Calculated properties

1. tetragonal GeSi3 [P-4m2], Au_{i} defect, an ordered alloy: r2SCAN minimum Au–Si interatomic distance in charge state +1 2.41 Å, minimum Au–Si interatomic distance in charge state -1 2.30 Å
2. zinc-blende GeSi [F-43m], interstitial Au: HSE06 minimum Au–Si interatomic distance in charge state +1 2.43 Å, minimum Au–Si interatomic distance in charge state 0 2.44 Å